Computed values

Compound, Space group, Case, Functional, Remark, Result
hexagonal Au₃Ga₂Sr, #191, -, LDA, -, electronic DOS in a window of about ±0.2 eV centered on the Fermi energy 0.436 states/eV per atom
InAuSb2, P3m1, -, r2SCAN+D4, -, electronic DOS in a window of about ±0.2 eV centered on the Fermi energy 0.519 states/eV per atom; mean magnitude of the group velocity on the Fermi surface 6.679 10⁵ m/s
orthorhombic CuSb₂, #58, -, LDA (VWN), -, electronic DOS in a window of about ±0.2 eV centered on the Fermi energy 0.477 states/eV per atom
In2Al2N3Sb, Pmm2, -, r2SCAN, -, electronic DOS in a window of about ±0.2 eV centered on the Fermi energy 0.161 states/eV per atom
hexagonal Ga₃Ge₂RuSc₃, #189, -, LAK, -, electronic DOS in a window of about ±0.2 eV centered on the Fermi energy 0.221 states/eV per atom
Ta2Ru3, I4/mmm, -, r2SCAN, -, electronic DOS in a window of about ±0.2 eV centered on the Fermi energy 0.633 states/eV per atom; Drude plasma energy ħω_p averaged over directions 2.454 eV; ωp (basal plane) 2.777 eV; Drude plasma energy ħω_p along the c axis 1.627 eV; directionally averaged resistivity–mean free path product 21.29 10⁻¹⁶ Ω m²; basal-plane resistivity scaling figure of merit (ρ0λ) 16.71 10⁻¹⁶ Ω m²
trigonal Pd₂Sn₃, #164, -, r2SCAN, -, electronic DOS in a window of about ±0.2 eV centered on the Fermi energy 0.440 states/eV per atom
TaNbTi2C3, R3m, -, r2SCAN, -, electronic DOS in a window of about ±0.2 eV centered on the Fermi energy 0.458 states/eV per atom
trigonal Al₂BaC₂, #164, -, LDA, -, electronic DOS in a window of about ±0.2 eV centered on the Fermi energy 0.334 states/eV per atom
hexagonal LaSi₃Zr, #194, -, TPSS, -, electronic DOS in a window of about ±0.2 eV centered on the Fermi energy 0.247 states/eV per atom
tetragonal MoNNb, #129, biaxially strained by +1% in the (001) plane, vdW-DF3-opt2, -, electronic DOS in a window of about ±0.2 eV centered on the Fermi energy 0.326 states/eV per atom; energy difference ΔE with respect to the unstrained lattice 4.869 meV atom⁻¹; mean in-plane stress σ∥ (positive = tensile) 6.287 GPa
tetragonal Ge₃LaRu, #107, -, HSE06, -, electronic DOS in a window of about ±0.2 eV centered on the Fermi energy 0.303 states/eV per atom
tetragonal Ir₂MoZn, #123, -, r2SCAN, -, electronic DOS in a window of about ±0.2 eV centered on the Fermi energy 0.487 states/eV per atom; mean magnitude of the group velocity on the Fermi surface 6.568 10⁵ m/s
tetragonal CuIn₄Pd, #123, -, PBEsol, doubtful, electronic DOS in a window of about ±0.2 eV centered on the Fermi energy 0.328 states/eV per atom
cubic BiMo₃, #223, -, r2SCAN, doubtful, electronic DOS in a window of about ±0.2 eV centered on the Fermi energy 0.748 states/eV per atom
Ta3ZrW2, P4/mmm, +3% uniaxial strain along [001], LDA, -, "electronic DOS in a window of about ±0.2 eV centered on the Fermi energy 0.939 states/eV per atom; energy difference ΔE with respect to the unstrained lattice 9.630 meV atom⁻¹; σ (uniaxial, tension positive) 6.030 GPa"
SnCSi, Imm2, +1.2% biaxial strain in the (001) plane, PBEsol, -, electronic DOS in a window of about ±0.2 eV centered on the Fermi energy 0.205 states/eV per atom; energy difference ΔE with respect to the unstrained lattice 2.603 meV atom⁻¹; mean in-plane stress σ∥ (positive = tensile) 2.045 GPa
cubic Ba₂IrNiO₆, #225, -, PBEsol, doubtful: two programs disagree under PBEsol, electronic DOS in a window of about ±0.2 eV centered on the Fermi energy 0.333 states/eV per atom
tetragonal C₂NZr₃, #139, -, HSE06, -, electronic DOS in a window of about ±0.2 eV centered on the Fermi energy 0.164 states/eV per atom
rhombohedral ScSr₂, #166, -, AM05, -, electronic DOS in a window of about ±0.2 eV centered on the Fermi energy 2.225 states/eV per atom; mean magnitude of the group velocity on the Fermi surface 1.372 10⁵ m/s
tetragonal Co₂GaGeSr₂, #99, -, PBEsol, -, electronic DOS in a window of about ±0.2 eV centered on the Fermi energy 0.737 states/eV per atom; Hill shear modulus 22.42 GPa; Hill-averaged Young's modulus 53.19 GPa; elastic modulus C11 115.8 GPa; elastic modulus C12 27.35 GPa; elastic modulus C13 22.68 GPa
trigonal ordered Hf₀.₂₅Ti₀.₅Zr₀.₂₅N, #156, -, r2SCAN, -, electronic DOS in a window of about ±0.2 eV centered on the Fermi energy 0.337 states/eV per atom
orthorhombic La₂NiSn₃, #25, -, PBEsol, -, electronic DOS in a window of about ±0.2 eV centered on the Fermi energy 0.509 states/eV per atom; Drude plasma energy ħω_p averaged over directions 2.240 eV; directionally averaged resistivity–mean free path product 35.41 10⁻¹⁶ Ω m²
tetragonal Cu₂InRh, #123, "+2.4% [001] uniaxial strain, lateral dimensions fixed", PBEsol, -, "electronic DOS in a window of about ±0.2 eV centered on the Fermi energy 0.238 states/eV per atom; mean magnitude of the group velocity on the Fermi surface 6.748 10⁵ m/s; energy difference ΔE with respect to the unstrained lattice 5.182 meV atom⁻¹; σ (uniaxial, tension positive) 4.862 GPa"